compound  space group  theory  largest component of the Pockels tensor [pm/V]  max. electro-optic FOM (n³r) [pm/V]  highest n³r normalized by the relative permittivity in the field direction [pm/V]
F1 Na5 O16 Si4 Sm4  No. 82  r²SCAN  0.29  1.51  0.13